* monoclinic La$_{3}$BiO$_{3}$ (C2/m, No. 12): DFT-r2SCAN average distance d$_{avg}$ from Bi to the 21 nearest atoms 3.833 Å